Simulation summary

Calculations on RbTe2Tl (No. 194) (on the lattice of RbBiTe2) with PBEsol (remark: doubtful) yield a DOS within ~0.2 eV of E_F of 0.293 states/eV per atom.

Calculations on FeNiTe2 (P-3m1) (-4.5% biaxial strain in the (10-10) plane, other dimensions held) with PBEsol yield a DOS within ~0.2 eV of E_F of 0.796 states/eV per atom, an average band velocity magnitude at E_F of 3.488 10⁵ m/s, a strain energy of 72.49 meV per atom and a mean biaxial stress (tension positive) of -16.74 GPa.

Calculations on MoNbTe3 (No. 11) (on the lattice of NbMoSe3) with vdW-DF-cx yield a DOS within ~0.2 eV of E_F of 0.522 states/eV per atom.

Calculations on a nanosheet of MoNbS4 with PBEsol yield a DOS within ~0.2 eV of E_F of 0.484 states/eV per atom.

With optB88-vdW, we obtain for 1T-palladium ditelluride (at 3 GPa) a DOS within ~0.2 eV of E_F of 0.525 states/eV per atom.

Calculations on RuPt (P-6m2) (at 4 GPa) with SCAN yield a DOS within ~0.2 eV of E_F of 1.295 states/eV per atom and an average band velocity magnitude at E_F of 3.781 10⁵ m/s.

Calculations on Au3In3Ti2 (No. 38) with PBE yield a DOS within ~0.2 eV of E_F of 0.650 states/eV per atom.

With rSCAN, we obtain for Hf2Ni2Al (P4/mbm) a DOS within ~0.2 eV of E_F of 0.605 states/eV per atom.

Calculations on alpha-moly disilicide (No. 139) with optB88-vdW yield a DOS within ~0.2 eV of E_F of 0.084 states/eV per atom.

Calculations on copper antimony ditelluride (No. 156) with r2SCAN yield a DOS within ~0.2 eV of E_F of 0.411 states/eV per atom and an average band velocity magnitude at E_F of 4.289 10⁵ m/s.

With WC, we obtain for Os2AuZn4Ga (R-3m) a DOS within ~0.2 eV of E_F of 0.373 states/eV per atom.

Calculations on P2S3Zr3 (No. 189) with PW91 yield a DOS within ~0.2 eV of E_F of 0.201 states/eV per atom.